{"formula": "amorphous indium gallium zinc oxide with an atomic ratio of In:Ga:Zn = 1:1:2", "case": "Zn atom (bonded to 4 O at 1.92 to 2.02 Å), defect-free, quenched sample 4", "xc": "HSE06 on r2SCAN geometries", "remark": "such values missed their lab check; a learned potential made the glass", "⁶⁷Zn NMR quadrupolar coupling parameter C_Q [MHz]": 22.9}
{"formula": "amorphous In-Zn-O with In:Zn = 1:2", "case": "Zn atom (bonded to 4 O at 1.89 to 2.04 Å), defect-free, quenched sample 1", "xc": "r2SCAN with semicore states", "remark": "such values missed their lab check; a learned potential made the glass", "⁶⁷Zn NMR quadrupolar coupling parameter C_Q [MHz]": -18.8}
{"formula": "amorphous indium gallium zinc oxide with an atomic ratio of In:Ga:Zn = 3:1:1", "case": "Zn atom (bonded to 4 O; 3.42 Å from the defect) at interstitial H (charge -1; as a hydroxyl; nearest metals In at 2.7 Å, In at 2.8 Å, In at 2.9 Å, Ga at 2.9 Å and Zn at 3.1 Å)", "xc": "LAK on r2SCAN geometries", "remark": "such values missed their lab check; a learned potential made the glass; it may ionize in a larger cell; metals trap two of the electrons, and in HSE06 such forms are almost never as stable as charge +1; includes a lasting rearrangement of the glass", "⁶⁷Zn NMR quadrupolar coupling parameter C_Q [MHz]": 34.7}
{"formula": "amorphous In-Ga-Zn oxide (In:Ga:Zn = 5:1:6)", "case": "Zn atom (bonded to 3 O; to 4 O without the defect; 3.55 Å from the defect) at an O vacancy holding one H (charge +1; as H on metal; the missing O was bonded to 2 In and 2 Zn; nearest metals Zn at 2.0 Å, In at 2.2 Å, Zn at 2.2 Å, In at 2.3 Å and Ga at 3.7 Å)", "xc": "DFT (r2SCAN)", "remark": "such values missed their lab check; a learned potential made the glass", "⁶⁷Zn NMR quadrupolar coupling parameter C_Q [MHz]": 50.7, "quadrupolar asymmetry": 0.10}
{"formula": "amorphous indium gallium zinc oxide with an atomic ratio of In:Ga:Zn = 1:3:2", "case": "Zn atom (bonded to 4 O; 3.08 Å from the defect) at an O vacancy (charge +2; the missing O was bonded to 3 Ga; nearest metals Ga at 1.7 Å, Ga at 1.9 Å, Zn at 3.1 Å, Zn at 3.3 Å and Ga at 3.4 Å)", "xc": "HSE06 on r2SCAN geometries", "remark": "such values missed their lab check; a learned potential made the glass; includes a lasting rearrangement of the glass", "⁶⁷Zn NMR quadrupolar coupling parameter C_Q [MHz]": 24.6}
{"formula": "amorphous indium gallium zinc oxide with an atomic ratio of In:Ga:Zn = 1:1:4", "case": "Zn atom (bonded to 4 O; 2.62 Å from the defect) at interstitial H (charge -1; as H on metal; nearest metals Zn at 1.7 Å, In at 1.8 Å, Zn at 2.6 Å, Ga at 3.2 Å and Zn at 3.2 Å)", "xc": "HSE06 on r2SCAN geometries", "remark": "such values missed their lab check; a learned potential made the glass; usually not the lowest form at this charge", "⁶⁷Zn NMR quadrupolar coupling parameter C_Q [MHz]": 20.9}
{"formula": "amorphous indium gallium zinc oxide with an atomic ratio of In:Ga:Zn = 2:1:2", "case": "Zn atom (neighbours O at 1.94, 1.99 and 2.05 Å; H at 1.59 Å; nearest metal Zn at 3.02 Å; 1.59 Å from the defect) at interstitial H (charge -1; as H on metal; nearest metals Zn at 1.6 Å, Zn at 1.7 Å, Ga at 2.8 Å, Zn at 3.3 Å and Ga at 3.3 Å)", "xc": "DFT (r2SCAN)", "remark": "such values missed their lab check; a learned potential made the glass; usually not the lowest form at this charge", "⁶⁷Zn NMR quadrupolar coupling parameter C_Q [MHz]": 18.9, "quadrupolar asymmetry": 0.63}
{"formula": "amorphous In-Ga-Zn oxide (In:Ga:Zn = 4:2:3)", "case": "Zn atom (bonded to 4 O; 3.67 Å from the defect) at an O vacancy holding two H (charge +2; as one H on metal and a hydroxyl; the missing O was bonded to 3 In; nearest metals In at 2.0 Å, In at 2.2 Å, In at 2.2 Å, Ga at 3.0 Å and Zn at 3.1 Å)", "xc": "LAK on r2SCAN geometries", "remark": "such values missed their lab check; a learned potential made the glass", "⁶⁷Zn NMR quadrupolar coupling parameter C_Q [MHz]": -31.3}
{"formula": "amorphous indium gallium zinc oxide with an atomic ratio of In:Ga:Zn = 1:3:6", "case": "Zn atom (bonded to 4 O; 3.39 Å from the defect) at an O vacancy (charge 0; the missing O was bonded to 1 Ga and 3 Zn; nearest metals Zn at 1.5 Å, Ga at 1.5 Å, Zn at 2.0 Å, Zn at 2.3 Å and Zn at 3.4 Å)", "xc": "DFT (r2SCAN)", "remark": "such values missed their lab check; a learned potential made the glass", "⁶⁷Zn NMR quadrupolar coupling parameter C_Q [MHz]": 37.1, "quadrupolar asymmetry": 0.69}
{"formula": "amorphous indium gallium zinc oxide with an atomic ratio of In:Ga:Zn = 2:1:1", "case": "Zn atom (bonded to 4 O; 1.97 Å from the defect) at an O vacancy (charge 0; the missing O was bonded to 1 In, 1 Ga and 1 Zn; nearest metals Ga at 1.5 Å, In at 1.7 Å, Zn at 2.0 Å, Ga at 3.1 Å and Zn at 3.5 Å)", "xc": "LAK on r2SCAN geometries", "remark": "such values missed their lab check; a learned potential made the glass", "⁶⁷Zn NMR quadrupolar coupling parameter C_Q [MHz]": -21.3}
{"formula": "amorphous In-Zn-O with In:Zn = 1:3", "case": "Zn atom (bonded to 4 O; 3.24 Å from the defect) at interstitial H (charge -1; as H on metal; nearest metals Zn at 1.7 Å, Zn at 1.7 Å, Zn at 2.5 Å, Zn at 2.7 Å and Zn at 2.8 Å)", "xc": "HSE06 on r2SCAN geometries", "remark": "such values missed their lab check; a learned potential made the glass; usually not the lowest form at this charge", "⁶⁷Zn NMR quadrupolar coupling parameter C_Q [MHz]": 25.8}
{"formula": "amorphous indium gallium zinc oxide with an atomic ratio of In:Ga:Zn = 3:1:2", "case": "Zn atom (bonded to 4 O; 2.92 Å from the defect) at an O vacancy (charge +2; the missing O was bonded to 1 In, 1 Ga and 2 Zn; nearest metals Ga at 1.9 Å, In at 2.4 Å, Zn at 2.4 Å, Zn at 2.9 Å and Zn at 3.0 Å)", "xc": "HSE06 on r2SCAN geometries", "remark": "such values missed their lab check; a learned potential made the glass; includes a lasting rearrangement of the glass", "⁶⁷Zn NMR quadrupolar coupling parameter C_Q [MHz]": 15.5}
{"formula": "InGaZnO₄ quenched into the amorphous state at 3 K ps⁻¹", "case": "Zn atom (bonded to 4 O; 3.88 Å from the defect) at an O vacancy holding two H (charge 0; as two H on metals; the missing O was bonded to 3 Ga; nearest metals Ga at 1.6 Å, Ga at 2.1 Å, Ga at 2.8 Å, Ga at 2.9 Å and Zn at 3.3 Å)", "xc": "DFT (r2SCAN)", "remark": "such values missed their lab check; a learned potential made the glass; includes a lasting rearrangement of the glass", "⁶⁷Zn NMR quadrupolar coupling parameter C_Q [MHz]": -22.3, "quadrupolar asymmetry": 0.27}
{"formula": "amorphous Ga-Zn-O with Ga:Zn = 1:2", "case": "Zn atom (bonded to 4 O; 3.31 Å from the defect) at an O vacancy (charge 0; the missing O was bonded to 2 Ga and 2 Zn; nearest metals Ga at 1.6 Å, Ga at 1.7 Å, Zn at 2.6 Å, Zn at 2.8 Å and Zn at 3.3 Å)", "xc": "DFT (r2SCAN)", "remark": "such values missed their lab check; a learned potential made the glass; includes a lasting rearrangement of the glass", "⁶⁷Zn NMR quadrupolar coupling parameter C_Q [MHz]": 23.8, "quadrupolar asymmetry": 0.80}
{"formula": "amorphous indium gallium zinc oxide with an atomic ratio of In:Ga:Zn = 4:1:1", "case": "Zn atom (bonded to 5 O; 3.61 Å from the defect) at an O vacancy holding two H (charge 0; as two H on metals; the missing O was bonded to 2 In, 1 Ga and 1 Zn; nearest metals Ga at 2.0 Å, In at 2.4 Å, Zn at 2.4 Å, In at 2.5 Å and In at 3.2 Å)", "xc": "LAK on r2SCAN geometries", "remark": "such values missed their lab check; a learned potential made the glass", "⁶⁷Zn NMR quadrupolar coupling parameter C_Q [MHz]": 32.4}
{"formula": "amorphous Ga-Zn-O with Ga:Zn = 5:1", "case": "Zn atom (bonded to 3 O; to 4 O without the defect; 3.18 Å from the defect) at interstitial H (charge -1; as a hydroxyl; nearest metals Ga at 2.5 Å, Ga at 2.6 Å, Ga at 2.6 Å, Ga at 2.7 Å and Ga at 2.8 Å)", "xc": "HSE06 on r2SCAN geometries", "remark": "such values missed their lab check; a learned potential made the glass; metals trap two of the electrons, and in HSE06 such forms are almost never as stable as charge +1", "⁶⁷Zn NMR quadrupolar coupling parameter C_Q [MHz]": 46.1}